Calculations on Ge dangling bond back-bonded to three Ge atoms, plus added NH2, near the GeO2/Ge(001) interface (at a depth of 1.4 Å in the Ge from interface 2) with HSE06 (remark: one site in one model; the site was built around H, so may be tight; a lower structure may be missing; the passivant also bonds to other atoms; its depth differs with its charge; not checked against measurements) yield a passivation reaction energy (exothermic negative), exchanging atoms with N2 and H2 gas molecules, Fermi level at mid-gap of germanium of -1.16 eV and a reaction energy for passivation by NH3 with release of 1/2 H2 (EF at Ge mid-gap, negative = exothermic) of -0.05 eV.

With r2SCAN, we obtain for an O vacancy with added NH near the interface of SiO2 on Si0.5Ge0.5(001) strained to Si (at a depth of 0.3 Å in the Si0.5Ge0.5 from interface 1) (remark: one site in one model; not checked against measurements) a passivation ΔE referenced to molecular N2 and H2, midgap Fermi level of Si0.5Ge0.5, negative if exothermic of -2.75 eV and a passivation reaction energy (negative if exothermic) from NH3, releasing H2 (Fermi level at mid-gap of Si0.5Ge0.5) of -1.76 eV.

With HISS, we obtain for a Ge dangling bond (backed by three Ge) with added NH2 near the interface of Al2O3 on Ge(001) (0.5 Å into the Ge from interface 2, the lower (001) face of Ge against Al2O3) (remark: one site in one model; the site was built around H, so may be tight; a lower structure may be missing; its depth differs with its charge; not checked against measurements) a passivation reaction energy (exothermic negative), exchanging atoms with N2 and H2 gas molecules, Fermi level at mid-gap of germanium of -1.36 eV and a reaction energy for passivation by NH3 with release of 1/2 H2 (EF at Ge mid-gap, negative = exothermic) of -0.14 eV.

With HSE06, we obtain for a Si dangling bond with N, N, O back bonds plus an extra NH2, near the interface of Si2N2O and Si(001) (depth in a-Si2N2O = 3.4 Å, relative to interface 2) (remark: one site in one model; the site was built around H, so may be tight; a lower structure may be missing; the passivant also bonds to other atoms; not checked against measurements) a passivation reaction energy (exothermic negative), exchanging atoms with N2 and H2 gas molecules, Fermi level at mid-gap of silicon of -0.74 eV and a reaction energy for passivation by NH3 with release of 1/2 H2 (EF at Si mid-gap, negative = exothermic) of 0.37 eV.

With r2SCAN, we obtain for an O vacancy with added NH near the interface of SiO2 on the polar faces of 4H-SiC (0.7 Å into the amorphous SiO2 from interface 2, the C face, (000-1), of 4H-SiC against SiO2) (remark: one site in one model; not checked against measurements) a passivation reaction energy (negative if exothermic) exchanging atoms with N2 molecules and H2 molecules (Fermi level at mid-gap of 4H-SiC) of -1.50 eV and a passivation reaction energy (negative if exothermic) from NH3, releasing H2 (Fermi level at mid-gap of 4H-SiC) of -0.51 eV.

Calculations on an O vacancy with added NH near the interface of amorphous La2O3 on amorphous SiO2 (depth in a-La2O3 = 1.8 Å, relative to interface 1) with HSE06 (remark: one site in one model; the defect moves or rebonds away from this site; a lower structure may be missing; not checked against measurements) yield a passivation reaction energy (negative if exothermic) exchanging atoms with N2 molecules and H2 molecules, Fermi level at mid-gap of amorphous La2O3 of 0.96 eV and a ΔE for passivation by NH3 with H2 released, negative if exothermic, EF at mid-gap of a-La2O3 of 2.08 eV.